DFT results

## P6Sc5Zr(0 1 0) (space group C2/m), 11.1 Å thick
r²SCAN+SOC results
calculated VBM–CBM gap: 0.00 eV

## chalcopyrite ZnSiP2 (space group I-42d)
HSE12s results
elastic stiffness c44: 76.28 GPa
Voigt-Reuss-Hill Poisson ratio ν_VRH: 0.240
aggregate compressional wave velocity VP: 7.133 km/s
S-wave velocity of the polycrystalline material: 4.174 km/s
Debye temperature from elastic constants: 515.5 K
measured: Debye temperature 445.2 K (calorimetric, extrapolated to 0 K)

## AlBGaN3 (space group Cc), neutral boron vacancy defect, 36 atoms/cell
LDA results
remark: doubtful: the cell, or its vacuum, may be too small for this result
total magnetic moment per cell: 1 μB
maximum local spin moment: 0.518 μB

## Pd4AuIn (space group C2/m), (100) surface, 16.8 Å film
r²SCAN+SOC results
work function φ: 4.44 eV

## MgAu6In (space group P-6m2), neutral In interstitial, 24-atom cell
HSE06 results
electronic DOS in a window of about ±0.4 eV centered on the Fermi energy: 0.209 states/eV per atom

## BaPdAg2Ga4 (space group R-3m), Ni substituting for Pd, 1 in 4
optB88-vdW results
remark: doubtful: it includes the strain energy of another functional's geometry
substitution energy E_sub: 0.74 eV

## AuInPd2Sc4(11-20) (space group R-3m), 7.1 Å thick
HSE06 results
remark: doubtful: it includes the strain energy of another functional's geometry
surface energy σ: 1.18 J/m^2

## pyrite-type iridium dioxide
r²SCAN+D3(BJ)-ATM results
electronic DOS in a window of about ±0.4 eV centered on the Fermi energy: 0.611 states/eV per atom

## CuIr2Sc3(1 0 0) (space group Cmmm), 4.6 Å thick
r²SCAN+SOC results
electronic DOS in a window of about ±0.2 eV centered on the Fermi energy: 0.730 states/eV per atom

## Ag2CoSc3(0 1 0) (space group Cmmm), 6.8 Å thick
HSE06 results
remark: doubtful
electronic DOS in a window of about ±0.2 eV centered on the Fermi energy: 0.513 states/eV per atom

## Hf3Se(1 1 0) (space group Cmcm), 10.1 Å thick
HISS results
calculated VBM–CBM gap: 0.00 eV

## YAlO3 (space group Pmc21), (010) surface, 11.3 Å film
PBEsol results
surface energy σ: 1.36 J/m^2

## rock-salt strontia, bismuth on the strontium site, 1 in every 16 substituted
PBEsol results
remark: doubtful: the moment doesn't fit the electron count, so bands are partly filled on this k-mesh
calculated width of the largest electronic gap close to EF: 2.822 eV
calculated HOMO-LUMO energy gap ΔEHL: 0.000 eV
measured: undoped SrO (Fm-3m): band gap 5.8 eV

## Pb4SnS4Te (space group R3m), (11-20) surface, 8.5 Å film
LDA results
remark: doubtful: the cells may differ in a second way, such as a distortion that only some of them made, so their differences needn't come from the stated change
conduction band minimum below the vacuum level: 3.51 eV

## tungsten diarsenide (WAs2) (space group Cmc21), (0 1 0) face, 17.6 Å thick
MS-B86bl results
work function φ: 4.74 eV

## Au2Cu3Ni4 (space group C2/m)
MACE-MPA-0 (machine-learned potential) results
modulus of rigidity (Hill average): 53.65 GPa
polycrystalline Young's modulus (Hill): 143.9 GPa
highest Γ-point phonon frequency of the simulation cell: 210.8 cm-1
Voigt-Reuss-Hill Poisson ratio ν_VRH: 0.341
aggregate compressional wave velocity VP: 4.348 km/s
S-wave velocity of the polycrystalline material: 2.136 km/s

## Cu2Ti (space group P6/mmm)
r²SCAN+D3(BJ)-ATM results
formation energy per atom: -0.12 eV per atom

## AuPt3 (space group Pmmm)
r²SCAN+SOC results
calculated VBM–CBM gap: 0.00 eV

## CNNbTi(1 1 0) (space group I41md), 4.6 Å thick
SevenNet-0 (machine-learned potential) results
surface energy σ: 2.58 J/m^2

## Ca2H6Ru (space group Fm-3m), lithium on the calcium site, 1 in every 8 substituted
RS-DDH results
remark: doubtful: the run may have ended in a false, metastable or unconverged electronic or spin state
calculated width of the largest electronic gap close to EF: 2.919 eV
calculated HOMO-LUMO energy gap ΔEHL: 0.000 eV

## As2InK2Na (space group C2/c)
HSE06 results
lattice parameter a: 9.613 angstrom
cell parameter along the b axis: 15.34 angstrom
unit-cell parameter c: 6.797 angstrom

## CdPb2Se3(10-10) (space group P-3m1), 3.6 Å thick
HSE06 results
calculated VBM–CBM gap: 1.21 eV

## SSb6Te8 (space group Cm), ultrathin sheet, 1L
HSE06+D3 results
cleavage energy: 0.25 J/m^2

## strontium trisulfide (SrS3) (space group P-421m), (1 0 0) face, 16.6 Å thick
HSE06 results
calculated minimum direct band gap: 2.392 eV

## Fe2Ni7(0001) (space group P-31m), 12.0 Å thick
r²SCAN+rVV10 results
remark: doubtful: it includes the strain energy of another functional's geometry
surface energy σ: 2.32 J/m^2

## Al3CuY2 (space group P3m1)
PET-OMat-S (machine-learned potential) results
atomic volume: 20.6 Å³ per atom

## Y3Rh2Sn (space group P4/mmm), (110) surface, 9.5 Å film
r2SCAN results
work function φ: 3.54 eV

## Ge2Hf3(1 0 1) (space group P4/mbm), 9.7 Å thick
r²SCAN+SOC results
electronic DOS in a window of about ±0.2 eV centered on the Fermi energy: 0.751 states/eV per atom

## Cs2CuRb3Sb2 (space group R3m)
revM06 results
calculated VBM–CBM gap: 2.54 eV

## BiF2O2Y (space group P-4m2), neutral fluorine vacancy defect, 24-atom supercell, elemental reference states
SevenNet-0 (machine-learned potential) results
energy of formation: 4.62 eV

## GaAl2As3 (space group Pm), neutral As vacancy (site 1 of 6), 24-atom cell
DD-RSH-CAM results
calculated HOMO-LUMO energy gap ΔEHL: 0.000 eV

## Ga2Mn (space group P4/mmm), molybdenum on the manganese site, 12.5% Mo doping
PBEsol results
electronic DOS in a window of about ±0.4 eV centered on the Fermi energy: 0.501 states/eV per atom
spin polarization P close to the Fermi level: 2.44 %
total magnetic moment per cell: 8.002 μB
maximum local spin moment: 1.927 μB